formula & space group & case & theory & remark & result & lab value \\
\hline
Ir₃RhP₄S₄ & R3 & - & RS-DDH & - & calculated E_gap 2.28 eV & - \\
GaAl₂As₂Sb & P3m1 & - & TASK & - & conduction-band effective mass 0.10 m_0 & - \\
FeB-type titanium monosilicide & Pnma & - & PBEsol & - & mean atomic volume 14.5 A^3/atom & - \\
rock-salt CaO & Fm-3m & - & DD-r2SCANH & - & calculated E_gap 6.74 eV & band gap = 7.0 eV (NaCl type, approximate value) \\
KTlSeS & Ima2 & +0.75% [010] uniaxial strain & PBEsol & - & calculated direct band gap 1.265 eV & - \\
wurtzite boron phosphide & - & -1.6% [11-20] uniaxial strain & vdW-DF3-opt2 & - & total energy per atom referenced to zero strain 3.836 meV per atom; tension-positive uniaxial stress -6.610 GPa & - \\
zinc aluminum selenide (ZnAl₂Se₄) & P-42m & -0.75% [110] uniaxial strain & PBEsol & - & total energy per atom referenced to zero strain 0.386 meV per atom; tension-positive uniaxial stress -0.658 GPa & - \\
AlB₄N₅ & I-4 & - & PET-MAD-S 1.6 (machine-learned potential) & - & bulk modulus B0 368 GPa & - \\
Zr₃Te & Pm-3m & - & r2SCAN+SOC & doubtful & Fermi-surface average of vF 3.563 10⁵ m/s & - \\
Ba₂Cd₂Cu₄ZnHg & C222 & - & LDA & - & mean density of states in a window of roughly ±0.4 eV centred on EF 0.509 states/eV per atom & - \\
Ba₂Sr₂Zn₄Si₃Ge & I4mm & - & r2SCAN & - & formation energy -0.44 eV atom⁻¹ & - \\
MgHg₃S₂Se₂ & R-3m & - & r2SCAN & - & mean density of states in a window of roughly ±0.2 eV centred on EF 0.383 states/eV per atom & - \\
RbBa₂AgBr₆ & R3 & - & r2SCAN+SOC & - & formation energy -2.04 eV atom⁻¹ & - \\
GdGa₃O₆ & C2/m & - & PBEsol & - & mean atomic volume 12.5 A^3/atom & - \\
GaPSe₄ & P-42c & P = 1 GPa & PET-OMat-S+D3(BJ) (machine-learned potential) & - & mean atomic volume 25.8 A^3/atom & - \\
Hf2CdC & R-3m & - & SCAN+rVV10 & doubtful & Fermi-surface average of vF 4.510 10⁵ m/s & - \\
TiAu4 & I4/mmm & - & vdW-DF-cx & doubtful: it relaxed to a cell whose proportions differ from the given one's by over 8% & mean atomic volume 18.3 A^3/atom & - \\
Nb3In & Pm-3n & at 6 GPa & optB88-vdW & - & mean density of states in a window of roughly ±0.2 eV centred on EF 1.520 states/eV per atom & - \\
KSbTe2 & C2/c & - & BEEF-vdW & - & calculated E_gap 1.01 eV & - \\
AlInSi₂O₇ & C2 & - & HSE06 & - & calculated E_gap 5.43 eV & - \\
AuCu & Pm-3m & - & r2SCAN & - & ρ_calc 14.89 g/cm^3; average nearest-neighbour interatomic distance 2.662 angstrom; unit cell dimension a 3.074 angstrom; mean Au-site bond distance (CN = 8) 2.662 angstrom & AuCu (tetra-auricupride, P4/mmm): density = 15.03 g/cm³ \\
ZrZnIn & P6₃/mmc & - & LDA & doubtful: it includes the strain energy of another functional's geometry & formation energy -0.19 eV atom⁻¹ & - \\
CdMg2Cu2 & I4/mmm & - & HSE06 & - & mean atomic volume 18.9 A^3/atom & - \\
Ba2AgAuO4 & C2/m & - & PET-OMAD-S (machine-learned potential) & without LO-TO splitting & highest Γ-point phonon frequency 551 cm⁻¹ & - \\